First-principles data

Task: estimate the rev-vdW-DF2 result for a neutral Te-on-Al antisite in Ge2SbAlTe5 (P3m1) (36-atom cell).
Answer: average nearest-neighbor outward relaxation at the defect site 0.201 Å and maximum host-atom displacement 0.298 Å

Q: What does PBE give for a neutral Ti vacancy in rock-salt TiN (Fm-3m) (32-atom cell)?
A: The average nearest-neighbor outward relaxation at the defect site is 0.041 Å and the maximum host-atom displacement is 0.065 Å.

Task: estimate the rev-vdW-DF2 result for W(Se)^× (site 2 of 3) in NbWSSe3 (P3m1, trigonal) (24-atom cell).
Answer: average nearest-neighbor outward relaxation at the defect site -0.184 Å and maximum host-atom displacement 0.207 Å

Task: estimate the PBE result for V(Si)^× (next to 1 Co and 3 Ni) in CoNiSi4 (cobalt nickel silicide) (Imma, orthorhombic) (24-atom cell).
Answer: average nearest-neighbor outward relaxation at the defect site 0.023 Å and maximum host-atom displacement 0.069 Å